Calculated properties

| crystal | symmetry | method | d_NN(Ga–Ga) [Å] | minimum Rh–Al interatomic distance [Å] |
|---|---|---|---|---|
| RhGa2Al | Cmcm, #63 | DFT (r2SCAN) | 2.55 | 2.56 |